Calculated properties

## LaZn [#221], keeping the LuZn lattice
DFT (LDA) results
electronic DOS in a window of about ±0.2 eV centered on the Fermi energy: 0.864 states/eV per atom
mean carrier speed at the Fermi energy: 5.529 10⁵ m/s